Rh2CrAl (Fm-3m, #225); r²SCAN; N_4d(E_F) of Rh in states/(eV·Rh atom) 1.11; N_3d(E_F) of Cr in states/(eV·Cr atom) 1.69; N_3p(E_F) of Al in states/(eV·Al atom) 0.13
Nb4WIr5 (P4/mmm); r²SCAN; N_4d(E_F) of Nb in states/(eV·Nb atom) 0.92; N_5d(E_F) of W in states/(eV·W atom) 0.76; N_5d(E_F) of Ir in states/(eV·Ir atom) 0.40
Mg6AgGa2 (C2/m, #12); r²SCAN; N_4d(E_F) of Ag in states/(eV·Ag atom) 0.028; N_4s(E_F) of Ga in states/(eV·Ga atom) 0.077; N_4p(E_F) of Ga in states/(eV·Ga atom) 0.41
CaMg3Zn8 (P3m1); r²SCAN; N_3d(E_F) of Ca in states/(eV·Ca atom) 0.56; N_3d(E_F) of Zn in states/(eV·Zn atom) 0.007
ScH3 (scandium(III) hydride) (Fm-3m, #225); r²SCAN; N_3d(E_F) of Sc in states/(eV·Sc atom) 0.72; N_1s(E_F) of H in states/(eV·H atom) 0.007
CsAgMnTe3 (P2_1/m, #11); r2SCAN+rVV10; N_4d(E_F) of Ag in states/(eV·Ag atom) 0.076; N_3d(E_F) of Mn in states/(eV·Mn atom) 0.30; N_5s(E_F) of Te in states/(eV·Te atom) 0.014; N_5p(E_F) of Te in states/(eV·Te atom) 0.60
TiTaMnFe (F-43m); r²SCAN; N_3d(E_F) of Ti in states/(eV·Ti atom) 0.20; N_5d(E_F) of Ta in states/(eV·Ta atom) 0.14; N_3d(E_F) of Mn in states/(eV·Mn atom) 0.21; N_3d(E_F) of Fe in states/(eV·Fe atom) 0.13
Zr2Fe3Sn (P6_3/mmc, #194); r²SCAN; N_4d(E_F) of Zr in states/(eV·Zr atom) 0.54; N_3d(E_F) of Fe in states/(eV·Fe atom) 0.46; N_5s(E_F) of Sn in states/(eV·Sn atom) 0.018; N_5p(E_F) of Sn in states/(eV·Sn atom) 0.16